Simulation summary

Calculations on a C atom (bonded to 2 H, C and Ga; one of 3 alike) of intact adsorbed GaEt3 on α-cristobalite SiO2(101) with 4.9 single silanols per nm² (coverage 0.61 per nm²) with r²SCAN ΔSCF on r²SCAN+rVV10 geometries (remark: not checked against measurements) yield a core-level C 1s binding-energy shift (relative to C bonded to 2 H, C and Ga in gaseous GaEt3) of -0.66 eV, an initial-state part of the C 1s shift (relative to C bonded to 2 H, C and Ga in gaseous GaEt3) of -0.12 eV and a final-state (screening) part of the C 1s shift (relative to C bonded to 2 H, C and Ga in gaseous GaEt3) of -0.54 eV.
Calculations on TMA on the clean Ti(0001) surface (molecular adsorbate, areal density 0.84 nm⁻²) with rev-vdW-DF2 (remark: the program warned about an electronic state; at best metastable, as a reacted form is lower in r2SCAN+rVV10) yield a minimum Al-Ti distance between adsorbate Al and surface Ti of 2.70 angstrom.
With LDA on r²SCAN+rVV10 geometries, we obtain for a freestanding Hf0.5Zr0.5O2 membrane with (100) faces and 6 cation layers, derived from the polar oIII polymorph (Pca2_1) (polar along c, Hf and Zr ordered in alternate layers, after adsorption of 2 HF on each face of the 26 Å² cell) (remark: not checked against measurements; sensitive to the arrangement of H) a vacuum level (VL) offset of the +P face with respect to the −P face of -0.17 eV.
Calculations on the deprotonation of [Si(C2HO4)(OH)3(H2O)] in water to give [Si(C2O4)(OH)3]⁻, H2O and H⁺ (ligand, in any protonation state: oxalate) with LC-ωPBE-D3(BJ)/SMD//B3LYP-D4 with no outer waters and a literature proton hydration energy (remark: the same calculation in ωB97M-V/SMD missed its lab check; the method's mean absolute error on like measurements is 4.1 log units) yield an acidity constant pK_a at 25 °C of -6.2.
With HISS, we obtain for an As_2O≡Ga• centre near the interface of Al2O3 on cation-terminated In0.5Ga0.5As(001) (0.5 Å into the In0.5Ga0.5As from interface 1, the upper cation-terminated (001) face of In0.5Ga0.5As against Al2O3, total charge -1, reaction: Ga-H + H in a bond of the channel → bare Ga + H2) (remark: one path at one site in one model; the bonds that change differ from those named; not checked against measurements) a forward energy barrier of 0.72 eV, a reverse energy barrier of 0.36 eV and an energy difference between final and initial states, E_f − E_i of 0.36 eV.
Calculations on gaseous SiMe(OEt) (name: ethoxo(methyl)silicon) with ωB97M-V//ωB97X-D3(BJ) (remark: not checked against measurements) yield a vertical ionization potential of 8.30 eV and an adiabatic ionization energy of 7.83 eV.
With HSE06-D3(BJ)//r²SCAN+rVV10, we obtain for the reaction SiH3Cl(g) → SiH3* + Cl* (dissociative adsorption) at two top atoms that surface each other across a trough (bare Si and bare Si) on otherwise H-passivated Si(110) surface (1.25 nm² slab cell) (remark: not checked against measurements) an adsorption energy prior to reaction, negative for binding of -0.37 eV and a product energy referenced to the separated reactants of -2.53 eV.
Calculations on (Sc,Nb)-codoped HfO2 in the non-polar Pbcn phase, with Sc on 6.25% and Nb on 6.25% of cation sites (relaxed lattice parameters and positions (zero stress), one Hf28Sc2Nb2O64 SQS, no configurational averaging) with PBEsol (remark: not checked against measurements) yield a smallest of the three pseudocubic lattice parameters of 4.891 angstrom, a pseudocubic lattice parameter b_pc, with a_pc ≤ b_pc ≤ c_pc of 5.189 angstrom and a long-axis lattice parameter of the pseudocubic cell of 5.711 angstrom.
Calculations on the reaction HfCl4 → HfCl3* + Cl* at a full inhibitor layer of trimethylamine (bound by NMe3 → C3H8N* + ½ H2; 3.4 per nm²) on bare (110) face of tungsten (1.48 nm² supercell, gas pressure 10 Pa) with transition-state theory on rev-vdW-DF2//r²SCAN+rVV10 (remark: not checked against measurements; from a constrained structure, not a true saddle; the inhibitors move aside, over an unknown barrier; the product can fall back, so it assumes a further step that takes 1 s; the top may be a constrained point on the way into the layer; with estimated vibrations) yield a log10 of the net rate per site in s⁻¹ at 150 °C, ignoring competing reactions of -5.5, a log10 of the net rate per site in s⁻¹ at 250 °C, ignoring competing reactions of -7.1 and a log10 of the net rate per site in s⁻¹ at 350 °C, ignoring competing reactions of -8.2.
With CCSD(T)//ωB97X-D3(BJ), we obtain for dissociative electron attachment to gas-phase WClBr yielding WCl⁻ + Br (remark: not checked against measurements; includes a large, rough spin-orbit shift; a ground state's spin is unsure) a reaction threshold energy from thermochemistry at 0 K of 2.19 eV.
With r2SCAN, we obtain for an O atom (bonded to 2 Ga and 2 Zn; 3.55 Å from the defect) at an O vacancy (charge +2; the missing O was bonded to 1 Ga and 3 Zn; nearest metals Ga at 2.1 Å, Zn at 2.2 Å, Zn at 2.4 Å, Zn at 3.1 Å and Zn at 3.1 Å) in amorphous gallium zinc oxide with an atomic Ga:Zn ratio of 1:2 (remark: not checked against measurements; a learned potential made the glass; without the cell's charged background, about 0.2 eV higher per unit of positive charge; with the core hole its sign may differ) an O 1s BE shift (initial state only) vs. mean O BE of the defect-free film of 0.82 eV and an initial-state oxygen 1s core-electron binding energy minus that of the same atom without the defect of 0.17 eV.
With LAK on r²SCAN geometries, we obtain for boron-doped SiGe (F-43m) with a dopant concentration of 8.7×10²⁰ atoms/cm³ (3.7% of the germanium replaced) (ordered alloy supercell, periodic charge-neutral doping, pristine r2SCAN lattice constants, SOC not included) (remark: not checked against measurements) a free-hole-to-acceptor ratio p/N_A of 1.
With r²SCAN+rVV10, we obtain for a surface Ti atom (bonded to 5 O, and to Br of the adsorbate; 0.5 Å below the adsorbate-free surface's top heavy atom) beside reacted HBr (split into Br (on Ti) and H (on O)) on bare, unpassivated (101) surface of the anatase polymorph of TiO2 (adsorbed at a surface density of 0.86 × 10¹⁴ per cm²) (remark: other products may be lower) a shortest Ti-O bond distance of 1.81 angstrom, a max. Ti-O bond distance of 2.11 angstrom and a bond length between surface Ti and adsorbate Br of 2.48 angstrom.
Calculations on an O atom (neighbours Ga at 1.83 Å (which has 4 O), In at 2.08 Å (5 O), Zn at 2.29 Å (5 O); 3.76 Å from the defect) at an O vacancy holding one H (charge -1; as H on metal; the missing O was bonded to 3 In; nearest metals In at 2.0 Å, In at 2.6 Å, In at 2.9 Å, Zn at 3.1 Å and In at 3.6 Å) in low-density non-crystalline InGaZnO4 (mass density 4.75 g/cm³) with HSE06 on r²SCAN geometries (remark: such values missed their lab check; a learned potential made the glass; metals trap two of the electrons, and in HSE06 such forms are almost never as stable as charge +1; the sign means little, as η is near 1) yield a nuclear quadrupole coupling constant C_Q of ¹⁷O of -4.61 MHz and a η_Q of 0.95.
Calculations on atomic bromine on the bare Co(0001) surface (adsorbate surface density 1.19 × 10¹⁸ m⁻²) with RPBE (remark: the same calculation in r2SCAN+rVV10 missed its lab check) yield an adsorption energy (negative if bound) of -2.90 eV and an adsorption energy referenced to half a gas-phase Br2 molecule of -1.78 eV.
Calculations on one Sb atom on free-standing monolayer h-BN with a six-atom hole (one ring) whose 6 rim atoms each carry one H (where it lands) with r²SCAN+rVV10 yield a Bader effective charge of Sb, positive for electron loss of 0.04 e, a Hirshfeld moment on Sb of 2.79 μ_B, a net spin moment of 3 μ_B, a closest Sb–H distance of 3.46 angstrom, a closest Sb–N distance of 4.10 angstrom and a closest Sb–B distance of 4.11 angstrom.
Calculations on an additional N atom in a-Ru50Ta50 (neglecting quantum-mechanical tunneling, mean for the set of cells) with r²SCAN + harmonic transition-state theory (remark: not checked against measurements; for H in metallic glasses such barriers are mostly above the measured ones; a learned potential made the glass; may be off by several orders of magnitude) yield a common logarithm of the diffusion coefficient D (m² s⁻¹) at 25 °C of -36.9, a common logarithm of the diffusion coefficient D (m² s⁻¹) at 100 °C of -30.8 and a common logarithm of the diffusion coefficient D (m² s⁻¹) at 400 °C of -20.0.
Calculations on heavily gallium-doped 3C-SiC (F-43m) with 0.926% silicon-site substitution (4.5×10²⁰ cm⁻³) (neutral dopants in a periodic supercell, undoped r2SCAN lattice parameters, without SOC) with TASK on r²SCAN geometries (remark: not checked against measurements) yield a Fermi energy measured down from the top of the valence band in the dopant-free host with as many holes and a uniform neutralizing background of 0.068 eV.
With harmonic transition-state theory on r²SCAN+rVV10//rev-vdW-DF2, we obtain for the surface reaction CH3(a) → CH2(a) + H(a) on the N termination of ε-TaN(10-11) (remark: the same calculation in rev-vdW-DF2 missed its lab check on barriers) a 200 °C forward rate constant, log10(k/s⁻¹) of 7.0, a 300 °C forward rate constant, log10(k/s⁻¹) of 7.9, a 400 °C forward rate constant, log10(k/s⁻¹) of 8.5 and a log10 of the reverse rate constant in s⁻¹ at 300 °C, per site at unit coverages of 2.3.
Calculations on the RuCl⁺ + Cl + 2e⁻ channel in electron ionization of gaseous RuCl2 with B2GP-PLYP-D3(BJ)//ωB97X-D3(BJ) (remark: not checked against measurements) yield a reaction threshold energy from thermochemistry at 0 K of 12.09 eV.
With scalar-relativistic LDA, we obtain for an isolated neutral Mn–Ta atom pair (for the lowest-energy unrestricted determinant found) (remark: unlike r2SCAN's) a number of spin-up minus spin-down electrons with the atoms 0.4 Å apart of 2 and a number of spin-up minus spin-down electrons with the atoms 0.7 Å apart of 0.00.
Calculations on ZrO2 (polar orthorhombic, No. 29) doped with Gd and Nb on 12.5% and 12.5% of the cation sites respectively (zero stress, single Zr24Gd4Nb4O64 SQS cell, homogeneous polarization switching with polar and spacer layers interchanged) with r²SCAN+rVV10 (remark: this method missed its lab check; real films switch at far lower fields) yield an ideal coercive field from the steepest point of the switching energy profile, forward of 6.8 MV/cm and a backward-switching intrinsic E_c, from the steepest gradient of the energy–polarization path of 7.5 MV/cm.
Calculations on gaseous InClBr2⁻ (doublet, anion of: dibromochloroindium) with ωB97X-D3(BJ) yield an In–Cl interatomic distance of 2.427 angstrom, a r(In-Br) (center to ligand) of 2.568 angstrom, a Br–In–Br angle of 108 deg and a bromine–indium–chlorine angle of 107 deg.
Calculations on the reaction BC* → B* + C* on Al/Ni-terminated NiAl(110) with rev-vdW-DF2 (remark: the saddle has no imaginary mode on a rigid slab) yield a B-C bond length in the transition state (breaking bond) of 2.44 angstrom, a net Bader charge of the adsorbate at the transition state of -2.66 e and an E_ZPE(TS) − E_ZPE(IS) of -0.04 eV.
With B3LYP-D4/C-PCM with no outer waters, we obtain for the Pd(OH)6²⁻ ion in water solution (octahedral, spin multiplicity 1) a harmonic wavenumber of the highest-frequency mode of 3770 cm^-1.
Calculations on tetragonal RbIn4 (space group I4/mmm) (relaxed using the r2SCAN functional) with LAK + Boltzmann transport with a constant relaxation time (remark: the same calculation in r2SCAN missed its lab check on Hall coefficients for a constant mean free path; a component's sign depends on the scattering that is assumed; so anisotropic that a polycrystal's value can lie far from the mean) yield an ordinary low-field Hall coefficient R_H for B ∥ a at 295 K (negative for electrons) of -1.91 ×10⁻¹⁰ m³/C, a R_H (ordinary, B → 0, B ∥ c, T = 295 K, negative if electron-like) of 2.66 ×10⁻¹⁰ m³/C and an ordinary R_H at 295 K (low-field limit, directional average, negative if electron-like) of -0.388 ×10⁻¹⁰ m³/C.
Calculations on a Zn atom (bonded to 4 O; 3.79 Å from the defect) at an O vacancy holding one H (charge +1; as H on metal; the missing O was bonded to 1 In, 1 Ga and 2 Zn; nearest metals Zn at 1.9 Å, Ga at 1.9 Å, In at 2.2 Å, Zn at 2.4 Å and In at 3.4 Å) in a-InGaZnO (In:Ga:Zn = 1:1:2) with LAK on r²SCAN geometries (remark: such values missed their lab check; a learned potential made the glass) yield a ⁶⁷Zn C_Q of 36.0 MHz.
Calculations on one H2 molecule in hydrogenated amorphous carbon (a-C:H) with 36% H (modelled as C96H54) (at one cell's lowest site, centred 2.39 Å from the nearest atom of the undisturbed glass, closest contact H to H 2.29 Å) with r²SCAN on r²SCAN+rVV10 geometries (remark: not checked against measurements; the glass is a bond-switching model) yield an energy of solution from the gas phase (negative if energetically favourable) of 0.06 eV.
Calculations on Mn in an interstitial position in aluminum nitride (most stable configuration on the diffusion path) with PBEsol (remark: not checked against measurements) yield a relaxation volume in charge state +2 with the Fermi level at the valence band maximum of 13.6 Å^3 and a relaxation volume (charge state +2, electron reservoir at the CBM) of 26.8 Å^3.
With TASK, we obtain for interstitial O near the interface of amorphous HfO2 on amorphous InGaZnO4 (3.9 Å into the amorphous HfO2 from interface 1, bonded to 3 Hf + 1 O at charge +2, bonded to 3 Hf at charge -2) (remark: one site in one model; a metastable level in HSE06; includes a wider rearrangement of the stack; the defect moves or rebonds away from this site; not converged with the cell's size; its depth differs with its charge; the same calculation in HSE06 missed its lab check) an E_t − E_v (-1/-2), a-InGaZnO4 of 1.10 eV.
Calculations on Sn_Ru substitutional defect in amorphous Ru37Ta37N26 (mean value over the sites sampled) with r2SCAN (remark: not checked against measurements; a learned potential made the glass; only 2 sites gave a value) yield an E_sub (vs. bulk Sn and bulk Ru) of 0.53 eV.
With r2SCAN, we obtain for oxygen vacancy (V_O) close to the interface between amorphous Al2O3 and amorphous In3GaZn2O8 (1.7 Å into the amorphous In3GaZn2O8 from interface 2, total charge 0, reaction: the O vacancy + H2 → 2 H on its cations) (remark: one path at one site in one model; an end point may not be fully relaxed; not checked against measurements) an E_IS relative to neutral site + H2(g) of 0.51 eV, a saddle-point energy relative to the neutral site and H2 at infinite separation of 1.62 eV and an energy of the final state with respect to the neutral site plus free H2 of 0.48 eV.